Simulation summary

HfZrTiTe6 in P3m1, no. 156
functional: DFT (LDA)
atomic volume: 26.3 Å3/atom